Computed values

crystal  case  method  remark  result
p(2×2) asymmetric-dimer phase of clean Si0.5Ge0.5(100)  surface Si atom (bonded to 2 Si and Ge, and to Cl of the adsorbate; 0.7 Å below the adsorbate-free surface's top heavy atom) beside intact adsorbed HfCl4, adsorbed at an areal density of 0.82/nm²  r2SCAN on r2SCAN+rVV10 geometries  one random arrangement of the alloy  initial-state Bader charge of Si (no core hole) 0.13 e; q_Bader(Si) with the core hole (hole charge included) -0.61 e
β-gallium sesquioxide  aluminum substitutional on gallium paired with a germanium substitutional on gallium, charge +1, on the Ga site with 6 O at 1.94 to 2.07 Å and the Ga site with 4 O at 1.84 to 1.87 Å, atom: Ge with 4 O at 1.77 to 1.78 Å, part of the defect  DFT-r2SCAN  -  ground-state partial charge on germanium from Bader analysis 2.44 e
polar orthorhombic (Pca21) HfO2 with Sr on 6.25% of the cation sites and Ta on 12.5% of the cation sites  zero stress, single Hf26Ta4Sr2O64 SQS cell, homogeneous polarization switching with polar and spacer layers interchanged  HSE06 on r2SCAN+rVV10 geometries  not checked against measurements; may be too low, as this method's own top may lie elsewhere  polarization switching barrier 11.9 meV per formula unit
the gas-phase protolysis SiH2ClOH + H2O → SiH2(OH)2 + HCl  -  ωB97X-D3(BJ)  -  activation entropy at 298 K and 1 bar relative to the separated reactants on the singlet surface -160.5 J/(mol K); vibrational zero-point component of Δ‡H on the singlet PES referenced to the separated reactants 11.7 kJ mol⁻¹
the aqueous cleavage of the Ge-Ge bond of Ge(GeH3)(OH)2-GeH3 (a cluster model of germanium) by F⁻  6 further explicit waters, etchant at 1 mol/L, associative path  ωB97M-V/SMD//B3LYP-D4  this method missed its lab check  electronic energy of the exit-channel complex relative to the separated-reactant asymptote -19.8 kJ mol⁻¹
the reaction MoHCp(CO)3* → MoHCp(CO)2* + CO* on Mo(110) precovered with 9.1 NH per nm²  1.75 nm² cell  r2SCAN+rVV10//rev-vdW-DF2  the same calculation in rev-vdW-DF2 missed its lab check on clean surfaces' barriers; the layer has a lower arrangement that the search missed  transition-state energy relative to the gas-phase reactant -4.51 eV; transition-state destabilisation relative to the clean surface, both energies referenced to the gas (positive = less stable) 1.46 eV
H3PO4-mediated hydrolysis of the Si-O bond in the Si(CF3)(OH)2-OSiH3 cluster (low-k film or silane monolayer model) in aqueous solution  3 additional explicit water molecules, 1 M etchant, associative mechanism  PBE0-D3(BJ)/SMD//B3LYP-D4  this method missed its lab check  free energy of adduct intermediate IM3 with respect to the isolated reactants at 25 °C 49.4 kJ mol⁻¹; relative Gibbs energy of TS4 (Si-O bond breaking, 25 °C, separated reactants set to zero) 50.1 kJ mol⁻¹; ΔG of the product complex vs. separated reactants (25 °C) 20.3 kJ mol⁻¹
H2 adsorbed on Al-terminated Al3Ta(110) precovered with 8.6 CH3 per nm²  1.4 nm² cell  r2SCAN+rVV10//rev-vdW-DF2  the same calculation in rev-vdW-DF2 missed its lab check on clean surfaces; the layer has a lower arrangement that the search missed  adsorption energy E_ads (negative = bound) -0.05 eV; coverage-induced change in adsorption energy from the clean surface (positive if weaker) 0.01 eV
a free-standing (-111) film of 6 cation layers cut from monoclinic (P21/c) Hf0.5Zr0.5O2  Hf and Zr in alternate planes, with 2 H2O taken up on each face per 44 Å² cell  r2SCAN+rVV10  not checked against measurements; sensitive to the arrangement of H  absolute electrostatic potential energy difference between the vacuum regions on either side of the slab 0.04 eV; ionization energy shift with respect to the bare film (referenced to the bulk band edge, average of both faces) -0.64 eV
the aqueous cleavage of the Si-O bond of Si(OH)2-O in the ring Si(OH)2O(SiH2O)2 (a cluster model of strained SiO2) by OH⁻ with N(CH3)4⁺  3 further explicit waters, etchant at 1 mol/L, its parts already together, associative path  ωB97M-V/SMD//B3LYP-D4  this method missed its lab check  Δ‡G at 25 °C (greatest increase from the reactants or any preceding local minimum) 55.9 kJ mol⁻¹; log10 of the Eyring rate constant per bond (s⁻¹) at 25 °C and 1 M preassociated etchant 3.0
Ge(100)-(2×1), with one H on each dimer atom  etch step (*Ge)2(*GeH)Ge(CH3) + HCl(g) → (*Ge)2GeCl(CH3) + *GeH2 (HCl breaking the Ge-Ge dimer bond), 1.28 nm² cell  transition-state theory on r2SCAN+rVV10  this method missed its lab check on barriers  log10 of the elementary-step rate per free surface site in s⁻¹ from the gas at p = 1 Torr and T = 25 °C -14.2; log10 of the elementary-step rate per free surface site in s⁻¹ from the gas at p = 1 Torr and T = 250 °C -6.7; log10 of the elementary-step rate per free surface site in s⁻¹ from the gas at p = 1 Torr and T = 600 °C -2.6; log10 k (k in s⁻¹, reaction from the adsorbed state, 25 °C) -7.7; log10 k (k in s⁻¹, reaction from the adsorbed state, 250 °C) 0.7
non-crystalline In–Ga–Zn oxide with [In]:[Ga]:[Zn] = 1:3:6  Zn atom (bonded to 4 O; 3.61 Å from the defect) at interstitial H (charge -1; as H on metal; nearest metals Zn at 1.6 Å, In at 2.2 Å, Zn at 2.6 Å, Ga at 2.7 Å and Ga at 3.1 Å)  DFT-r2SCAN  not checked against measurements; a learned potential made the glass; usually not the lowest form at this charge; includes a lasting rearrangement of the glass; without the cell's charged background, about 0.2 eV higher per unit of positive charge; with the core hole its sign may differ  Zn 1s XPS binding energy shift (initial-state approximation) referenced to the mean of all Zn sites in the defect-free film 0.14 eV; initial-state ΔBE(Zn 1s) vs. the same atom without the defect -0.02 eV